Simulation summary

## reaction WO2Cl2(g) + 1/4 (CH3)3CNH2(g) → W(s) + CO2(g) + 2 HCl(g) + 1/4 NH3(g)
rev-vdW-DF2 results
remark: this method missed its lab check, putting depositions too far uphill
ΔEel for the reaction: 2.12 eV
ΔrG at 200 °C, pi = 1 bar for every gas: 0.74 eV
ΔrG at 300 °C, pi = 1 bar for every gas: 0.49 eV
ΔrG at 400 °C, pi = 1 bar for every gas: 0.24 eV